DFT results

With r2SCAN+rVV10, we obtain for a W atom (in F4W; bonded to 4 F, and to Ta of the surface) of reacted WF6 (split into F4W (on Ta) and 2 × F (on Ta)) on Ta(110) (clean surface) (coverage 0.81 per nm²) (remark: other products may be lower) a shortest bond length W-F of 1.87 Å, a longest bond length W-F of 2.02 Å, a bond length W-Ta (to the surface) of 2.61 Å and a height above the adsorbate-free surface's top heavy atom of 2.2 Å.